DFT results

Within r2SCAN+rVV10, AlSiO3 in P-31m, No. 162 is found to have a bulk modulus of 170 GPa. KNdTe2 in R-3m was studied in r2SCAN+rVV10, where its bulk modulus equals 30 GPa. Sr4ZrN4 in P-1, No. 2 was studied in r²SCAN, where its bulk modulus equals 73 GPa. BiMgO3 in P21/c, No. 14 was studied in r²SCAN, where its bulk modulus equals 140 GPa. Within r²SCAN, Sc4TaRu5 in P4/mmm, No. 123 is found to have a bulk modulus of 173 GPa. Zn4Ta2O9 in P-3c1, No. 165 was studied in r²SCAN, where its bulk modulus equals 178 GPa. Within r2SCAN+U, CrSnAsO6 in P-31c is found to have a bulk modulus of 223 GPa. Ruddlesden-Popper Ca3Ti2O7 was studied in r²SCAN, where its bulk modulus equals 156 GPa. Within PBEsol, Hf2CSb in P63/mmc, No. 194 is found to have a bulk modulus of 155 GPa. MgCr4Se8 in F-43m, No. 216 was studied in r²SCAN, where its bulk modulus equals 51 GPa. Y5Mo2O12 in C2/m, No. 12 was studied in r²SCAN, where its bulk modulus equals 171 GPa. Within r2SCAN+rVV10, Cu6Zn3As4S12 in P1, No. 1 is found to have a bulk modulus of 72 GPa.